Si(111), with one F on each top Si atom, etch step ClF(g) → Cl (on the site's own Si) + F (on the site's own Si), with the surface's Si-Si (the named bond) and Si-F parted (the first reaction of ClF near the Si-Si back bond of (*Si)3SiF), 1.15 nm² cell by transition-state theory on HSE06-D3(BJ)//r²SCAN+rVV10 (remark: r2SCAN+rVV10 missed its lab check on barriers; another bond may react more easily) → log10 r (r in s⁻¹ per free site) from the gas phase at 1 Torr, 25 °C -10.4, log10 r (r in s⁻¹ per free site) from the gas phase at 1 Torr, 250 °C -4.6, log10 r (r in s⁻¹ per free site) from the gas phase at 1 Torr, 600 °C -1.3
clean (001) surface of silicon with 2×1 periodicity, reaction SiHCl3(g) → SiCl3* + H* (dissociative adsorption; SiCl3 goes to the Ge atom and H to the Si atom) at neighbouring atoms of two dimers in one row (bare Si and bare Ge), in-plane supercell area 2.36 nm² by transition-state theory on rev-vdW-DF2//r²SCAN+rVV10 (remark: r2SCAN+rVV10 missed its lab check on barriers; the path was followed in a higher electronic state) → log10 r (r in s⁻¹ per free site), from the gas phase at 1 Torr and 400 °C 1.0, log10 r (r in s⁻¹ per free site), from the gas phase at 1 Torr and 600 °C 1.1, log10 r (r in s⁻¹ per free site), from the gas phase at 1 Torr and 800 °C 1.2, log10 r (r in s⁻¹ per free site), from the gas phase at 1 Torr and 1000 °C 1.3, log k (base 10, s⁻¹) referenced to the adsorbed state, T = 400 °C 9.2, log k (base 10, s⁻¹) referenced to the adsorbed state, T = 600 °C 9.8
hydroxylated (101) surface of α-cristobalite SiO<sub>2</sub>, 4.9 OH nm⁻², all single silanols, reaction O-SiH(NMe2)2* + N2O → O-Si(NMe2)2(OH)* + N2 (oxidant's insertion; following O-H* + SiH(NMe2)3 → O-SiH(NMe2)2* + HNMe2; the grafted Si is bonded to one O of the surface), in-plane supercell area 1.63 nm² by transition-state theory on ωB97M-V//r²SCAN+rVV10 (remark: not checked against measurements) → log10 r (r in s⁻¹ per free site), from the gas phase at 1 Torr and 100 °C -22.1, log10 r (r in s⁻¹ per free site), from the gas phase at 1 Torr and 200 °C -16.7, log10 r (r in s⁻¹ per free site), from the gas phase at 1 Torr and 300 °C -13.2, log10 r (r in s⁻¹ per free site), from the gas phase at 1 Torr and 400 °C -10.7, log k (base 10, s⁻¹) referenced to the adsorbed state, T = 100 °C -17.0, log k (base 10, s⁻¹) referenced to the adsorbed state, T = 200 °C -10.7